Simulation summary

monoclinic LaZrTaN3 (P21/m), carbon substitutional on nitrogen (C_N) (4-fold site), 1 of 12 replaced | optPBE-vdW | substitution energy: 2.22 eV
CdZn3Te4 (P1), Al substituting for Cd, 1 in 4 | DFT-LDA (remark: doubtful: it includes the strain energy of another functional's geometry) | substitution energy: 0.60 eV
triclinic W2SnS4Se2 (P1), tellurium substitutional on sulfur (Te_S) (site 4 of 4), 1 of 16 replaced | rVV10 | substitution energy: 0.90 eV
2H-niobium(IV) sulfide, silicon substitutional on sulfur (Si_S), 1 of 16 replaced | SevenNet-l3i5 (machine-learned potential) (remark: doubtful: it includes the strain energy of another functional's geometry) | substitution energy: 2.03 eV
antifluorite dilithium oxide, selenium substitutional on lithium (Se_Li), 1 of 16 replaced | DFT (r2SCAN) | substitution energy: 5.50 eV
monoclinic Sr3Au9Ag2 (C2/m), nickel substitutional on gold (Ni_Au) (8-fold site), 1 of 18 replaced | r²SCAN+rVV10 (remark: doubtful: it includes the strain energy of another functional's geometry) | substitution energy: 0.81 eV
rhombohedral Mn3Fe3Ni (R3m), ruthenium substitutional on iron (Ru_Fe) (next to 6 Fe, 5 Mn and 3 Ni), 1 of 12 replaced | r²SCAN-L (remark: doubtful: it includes the strain energy of another functional's geometry) | substitution energy: 0.17 eV
monoclinic Mg3Sn2ZnO6 (Pm), nitrogen substitutional on oxygen (N_O) (next to 1 Mg and 3 Sn), 1 of 24 replaced | HSE06+D3(BJ) (remark: doubtful: it includes the strain energy of another functional's geometry) | substitution energy: 4.25 eV